Calculations on Lu2Ir5InB2 (P4/mbm) with Meep, on r2SCAN yield a contrast for dense lines and spaces on the mask of 97.3 % and a mask's best-focus shift between two pitches of 5.7 nm.